Sr2MnSi2O7 (P-421m, no. 113), (101) face by r²SCAN -> surface energy σ 0.95 J/m^2
enargite-type Cu3PS4, carriers: holes by HSE06 with spin-orbit coupling where it matters, averaged at 300 K, over all directions -> direction-averaged hole mass from HSE06 0.97 mₑ
ordered MgSiAs1.5P0.5 (C2, no. 5) by r²SCAN -> volume 22.7 Å^3/atom
InSb2Te4 (R-3m, no. 166), compare: mixture by PBEsol against the same mixture relaxed again -> E(compound) − E(competing-phase mixture) in PBEsol 9 meV per atom
intermetallic LuPt2Cu3 (P6/mmm, no. 191), (10-11) face by r2SCAN+rVV10 -> surface energy σ 2.08 J/m^2
potassium magnesium hafnium oxide K2MgHfO4 (P2/m, no. 10) by G0W0@r2SCAN (with r2SCAN's spin-orbit coupling added) -> minimum vertical band gap from one-shot GW with spin-orbit coupling 6.32 eV, theoretical G₀W₀+SOC gap difference E_g(direct) − E_g(fundamental) 0.00 eV
manganese silicide Mn8Si (Fmm2, no. 42), (133) face, slab: large by r²SCAN -> DFT-r2SCAN adsorption energy of atomic oxygen -1.47 eV
technetium silicide Tc5Si3 (I4/mcm, no. 140), (100) face by GGA-PBEsol -> surface energy σ 2.47 J/m^2